First-principles data

## glassy 28.2In2O3–29.5SnO2–25.6WO3–16.7MgO (mol%)
r2SCAN results
remark: a learned potential made the glass
total dielectric constant (electronic + ionic): 15.4

## amorphous Ge28Se37Te35
r2SCAN results
remark: a learned potential made the glass
total dielectric constant (electronic + ionic): 14.0

## glassy Ge16Sb9S75
r²SCAN+rVV10 results
remark: a learned potential made the glass
mass per unit volume: 2.794 g/cm3
Young's modulus (Y): 12.9 GPa
mean coordination number (MCN): 2.43
average bond length: 2.254 Å
ΔE_f: -0.154 eV atom⁻¹

## glassy 76.4TiO2–18.8GeO2–4.7Ta2O5 (mol%)
r2SCAN results
remark: a learned potential made the glass
total dielectric constant (electronic + ionic): 23.0

## glassy Hf0.62La0.22Zr0.16O0.849N0.694
r²SCAN+rVV10 results
remark: a learned potential made the glass
mass per unit volume: 8.349 g/cm3
Young's modulus (Y): 143 GPa
cation coordination number (mean): 5.96
average bond length: 2.237 Å
ΔE_f: -2.79 eV atom⁻¹

## melt-quenched amorphous Co89Zr11
r2SCAN results
remark: a learned potential made the glass
mass per unit volume: 8.572 g/cm3
mean coordination number (MCN): 12.6
average bond length: 2.589 Å
ΔE_f: 0.00961 eV atom⁻¹

## amorphous Hf50Si39Al11 oxide
r²SCAN with HSE06's shift results
remark: a learned potential made the glass
calculated optical band gap E_g from the Tauc plot: 5.99 eV
n (λ = 633 nm): 1.809

## glassy 72.6HfO2–24.2Lu2O3–3.2Al2O3 (mol%)
r²SCAN with HSE06's shift results
remark: a learned potential made the glass
calculated optical band gap E_g from the Tauc plot: 5.51 eV
n (λ = 633 nm): 2.025

## glassy 56La2O3–44Al2O3 (mol%)
r²SCAN+rVV10 results
remark: a learned potential made the glass
mass per unit volume: 5.133 g/cm3
Young's modulus (Y): 86.7 GPa
cation coordination number (mean): 5.60
average bond length: 2.254 Å
ΔE_f: -3.52 eV atom⁻¹

## glassy 30.7Ta2O5–39.2HfO2–15.7TiO2–14.4ZrO2 (mol%)
r2SCAN results
remark: a learned potential made the glass
total dielectric constant (electronic + ionic): 18.4

## glassy 70HfO2–30MgO (mol%)
r²SCAN+rVV10 results
remark: a learned potential made the glass
mass per unit volume: 8.111 g/cm3
Young's modulus (Y): 142 GPa
cation coordination number (mean): 5.98
average bond length: 2.083 Å
ΔE_f: -3.55 eV atom⁻¹

## glassy 84.6SiO2–5.5B2O3–4.4Al2O3–5.5MgO (mol%)
r²SCAN+rVV10 results
remark: a learned potential made the glass
mass per unit volume: 2.265 g/cm3
Young's modulus (Y): 65.9 GPa
cation coordination number (mean): 3.92
average bond length: 1.634 Å
ΔE_f: -2.93 eV atom⁻¹

## amorphous Sb5S84Se11
r²SCAN with HSE06's shift results
remark: a learned potential made the glass
n (λ = 1550 nm): 2.205

## glassy Sb33Ge30S37
r²SCAN with HSE06's shift results
remark: a learned potential made the glass
n (λ = 1550 nm): 4.018

## glassy As21In17Ag5Se57
r²SCAN with HSE06's shift results
remark: a learned potential made the glass; this method failed a lab check: Tauc gap, between like materials
calculated optical band gap E_g from the Tauc plot: 1.33 eV

## amorphous Si66Ca34 oxynitride with 17% N
r²SCAN with HSE06's shift results
remark: a learned potential made the glass
calculated optical band gap E_g from the Tauc plot: 5.90 eV
n (λ = 633 nm): 1.678

## glassy 64.6ZnO–31.2SnO2–4.2In2O3 (mol%)
r2SCAN results
remark: a learned potential made the glass
total dielectric constant (electronic + ionic): 13.7

## glassy Si49Se51
r²SCAN+rVV10 results
remark: a learned potential made the glass
mass per unit volume: 3.215 g/cm3
Young's modulus (Y): 30.0 GPa
mean coordination number (MCN): 2.98
average bond length: 2.318 Å
ΔE_f: -0.242 eV atom⁻¹

## glassy 33.8Al2O3–30.9HfO2–13.2Lu2O3–22.1ZrO2 (mol%)
r²SCAN with HSE06's shift results
remark: a learned potential made the glass
calculated optical band gap E_g from the Tauc plot: 5.52 eV
n (λ = 633 nm): 1.907

## glassy Si0.9Zr0.1O0.138N1.241
r²SCAN+rVV10 results
remark: a learned potential made the glass
mass per unit volume: 3.304 g/cm3
Young's modulus (Y): 219 GPa
cation coordination number (mean): 4.18
average bond length: 1.792 Å
ΔE_f: -1.28 eV atom⁻¹

## glassy 80Al2O3–20Y2O3 (mol%)
r²SCAN with HSE06's shift results
remark: a learned potential made the glass
calculated optical band gap E_g from the Tauc plot: 5.67 eV
n (λ = 633 nm): 1.730

## glassy C43H26B23Si8 (density 2.093 g/cm³)
r²SCAN+rVV10 results
remark: a learned potential made the glass
Young's modulus (Y): 161 GPa
average bond length: 1.662 Å
ΔE_f: 0.197 eV atom⁻¹
pressure P: 2.8 GPa

## amorphous Ti69Hf25Al6 oxide
r²SCAN+rVV10 results
remark: a learned potential made the glass
mass per unit volume: 5.331 g/cm3
Young's modulus (Y): 123 GPa
cation coordination number (mean): 5.76
average bond length: 1.979 Å
ΔE_f: -3.39 eV atom⁻¹

## amorphous Zr55Si38Al7 oxide
r²SCAN+rVV10 results
remark: a learned potential made the glass
mass per unit volume: 4.066 g/cm3
Young's modulus (Y): 96.8 GPa
cation coordination number (mean): 5.25
average bond length: 1.958 Å
ΔE_f: -3.33 eV atom⁻¹